Calculated properties

When the reaction C3H8(g) → CH(CH3)2* + H* (dissociative adsorption; CH(CH3)2 goes to the Ga atom and H to the N atom) at two bonded surface atoms (bare Ga and bare N) on adsorbate-free GaN(10-10) (1.32 nm² cell) is calculated with transition-state theory on r²SCAN+rVV10 (remark: this method missed its lab check on barriers), the log10(rate/s⁻¹) per free site from the gas at 1 Torr, 700 °C is -1.2, the log10(rate/s⁻¹) per free site from the gas at 1 Torr, 900 °C is -0.6, the log10(rate/s⁻¹) per free site from the gas at 1 Torr, 1100 °C is -0.1, the log10 k_ads→TS (k in s⁻¹) at 700 °C is 7.2, the log10 k_ads→TS (k in s⁻¹) at 900 °C is 8.2 and the log10 k_ads→TS (k in s⁻¹) at 1100 °C is 8.9.
We ran transition-state theory on ωB97M-V//r²SCAN+rVV10 on the etch step (*Si)3SiH + H2O(g) → (*Si)2SiH(OH) + *SiH (H2O breaking the Si-Si back bond) on Si(111) with one H bonded to every outermost Si atom (1.15 nm² cell) (remark: r2SCAN+rVV10 missed its lab check on barriers) and found that its log10(rate/s⁻¹) per free site, from the gas at 1 Torr and 25 °C is -27.0, its log10(rate/s⁻¹) per free site, from the gas at 1 Torr and 250 °C is -14.4, its log10(rate/s⁻¹) per free site, from the gas at 1 Torr and 600 °C is -7.5 and its log10 k_ads→TS (s⁻¹) at 25 °C, adsorbed state as reactant is -20.3.
When the reaction PH3(g) → PH2* + H* (dissociative adsorption) at the two atoms of one dimer (bare Ge and bare Ge) on hydrogen-passivated (2×1) reconstruction of the silicon (001) surface, outside the reaction site (2.36 nm² cell) is calculated with transition-state theory on ωB97M-V//r²SCAN+rVV10 with a CCSD(T) cluster correction (remark: r2SCAN+rVV10 missed its lab check on barriers), the log10(rate/s⁻¹) per free site from the gas at 1 Torr, 400 °C is 2.3, the log10(rate/s⁻¹) per free site from the gas at 1 Torr, 600 °C is 2.4, the log10(rate/s⁻¹) per free site from the gas at 1 Torr, 800 °C is 2.4, the log10(rate/s⁻¹) per free site from the gas at 1 Torr, 1000 °C is 2.5, the log10 k_ads→TS (k in s⁻¹) at 400 °C is 6.0 and the log10 k_ads→TS (k in s⁻¹) at 600 °C is 7.5.
We ran transition-state theory on RPBE//r²SCAN+rVV10 on the reaction Si3H8(g) → SiH(SiH3)2* + H* (dissociative adsorption) at the two atoms of one dimer (bare Ge and bare Ge) on clean Ge(001) 2×1 (2.56 nm² cell) (remark: r2SCAN+rVV10 missed its lab check on barriers) and found that its log10(rate/s⁻¹) per free site from the gas at 1 Torr, 300 °C is -6.9, its log10(rate/s⁻¹) per free site from the gas at 1 Torr, 400 °C is -5.9 and its log10(rate/s⁻¹) per free site from the gas at 1 Torr, 500 °C is -5.1.
We ran transition-state theory on RPBE//r²SCAN+rVV10 on the ligand transfer O* + SO2Cl2 → O-SO2Cl* + Cl*, which hands Cl to a top Ti atom (originally bonded to 5 O) on bare anatase TiO2(101) (1.55 nm² cell) (remark: not checked against measurements) and found that its log10(rate/s⁻¹) per free site, from the gas at 1 Torr and 150 °C is -20.3, its log10(rate/s⁻¹) per free site, from the gas at 1 Torr and 250 °C is -16.4 and its log10(rate/s⁻¹) per free site, from the gas at 1 Torr and 350 °C is -13.7.
When the reaction O-SiPh(OMe)2* + H2O → O-SiPh(OH)(OMe)* + MeOH (co-reactant's ligand exchange; following O-H* + SiPh(OMe)3 → O-SiPh(OMe)2* + MeOH; the grafted Si is bonded to one O of the surface) on hydroxylated α-cristobalite SiO2(101) with 4.9 single silanols per nm² (1.63 nm² cell) is calculated with transition-state theory on RPBE//r²SCAN+rVV10 (remark: r2SCAN+rVV10 missed its lab check on barriers; a higher saddle may lie on the way), the log10(rate/s⁻¹) per free site from the gas at 1 Torr, 100 °C is -14.8, the log10(rate/s⁻¹) per free site from the gas at 1 Torr, 200 °C is -11.6, the log10(rate/s⁻¹) per free site from the gas at 1 Torr, 300 °C is -9.5, the log10(rate/s⁻¹) per free site from the gas at 1 Torr, 400 °C is -8.1, the log10 k_ads→TS (k in s⁻¹) at 100 °C is -6.4 and the log10 k_ads→TS (k in s⁻¹) at 200 °C is -2.8.
We ran transition-state theory on HSE06-D3(BJ)//r²SCAN+rVV10 on the reaction N-SiH2(NEt2)* + NH2 → N-SiH(NEt2)* + NH3 (hydrogen abstraction by a radical; following N-H* + SiH2(NEt2)2 → N-SiH2(NEt2)* + HNEt2; the grafted Si is bonded to one NH of the surface) on β-Si3N4(0001) with 6.0 NH2 and 6.0 NH per nm² (1.50 nm² cell) (remark: not checked against measurements) and found that its log10(r/s⁻¹) per free site from the gas at 1 Torr and 200 °C is 4.9, its log10(r/s⁻¹) per free site from the gas at 1 Torr and 300 °C is 4.7, its log10(r/s⁻¹) per free site from the gas at 1 Torr and 400 °C is 4.5, its log10 surface reaction rate constant (s⁻¹, from the adsorbed state, 100 °C) is 11.1, its log10 surface reaction rate constant (s⁻¹, from the adsorbed state, 200 °C) is 11.2 and its log10 surface reaction rate constant (s⁻¹, from the adsorbed state, 300 °C) is 11.2.
When the reaction O-GaMe2* + O → O-GaMe(CH2)* + OH (hydrogen abstraction by a radical; following O-H* + GaMe3 → O-GaMe2* + CH4; the grafted Ga is bonded to one O and one OH of the surface) on hydroxylated β-Ga2O3 substrate, (010) face, OH site density 5.8 nm^-2 (terminal) and 5.8 nm^-2 (bridging) (1.37 nm² cell) is calculated with transition-state theory on ωB97M-V//r²SCAN+rVV10 (remark: not checked against measurements; a spin crossing wasn't calculated), the log10(rate/s⁻¹) per free site from the gas at 1 Torr, 100 °C is 3.1, the log10(rate/s⁻¹) per free site from the gas at 1 Torr, 200 °C is 3.2, the log10(rate/s⁻¹) per free site from the gas at 1 Torr, 300 °C is 3.3, the log10(rate/s⁻¹) per free site from the gas at 1 Torr, 400 °C is 3.4, the log10 k_ads→TS (k in s⁻¹) at 100 °C is 8.5 and the log10 k_ads→TS (k in s⁻¹) at 200 °C is 9.3.
We ran transition-state theory on rev-vdW-DF2//r²SCAN+rVV10 on the etch step (*C)2SiH2 + H(g) → (*C)SiH3 + *C• (H• breaking the Si-C back bond, from the Si side; once the site has reacted with 1 H2) on 4H-SiC(0001):H (1 H per top Si) (0.98 nm² cell) (remark: r2SCAN+rVV10 missed its lab check on barriers; a lower path may exist; on the hexagonally stacked one of this polytype's two terraces; semilocal DFT tends to lower or remove radicals' barriers) and found that its log10(r/s⁻¹) for barrier crossing per vacant site from the gas at 1 Torr and 25 °C is 5.4, its log10(r/s⁻¹) for barrier crossing per vacant site from the gas at 1 Torr and 250 °C is 5.3 and its log10(r/s⁻¹) for barrier crossing per vacant site from the gas at 1 Torr and 600 °C is 5.4.
We ran transition-state theory on rev-vdW-DF2//r²SCAN+rVV10 on the reaction Ga(CH3)3(g) + H* → Ga(CH3)2* + CH4(g) (exchange with a surface group; the molecule's C atom bonds to the surface group's H atom, and the rest of the molecule stays on the surface) at a surface Al atom on AlN(0001) with adsorbed H (H on three top atoms in four, 1.00 nm² cell) (remark: not checked against measurements; other bonds change too) and found that its log10(rate/s⁻¹) per free site from the gas at 1 Torr, 1100 °C is -3.9, its log10(rate/s⁻¹) per free site from the gas at 1 Torr, 1350 °C is -3.2 and its log10(rate/s⁻¹) per free site from the gas at 1 Torr, 1600 °C is -2.6.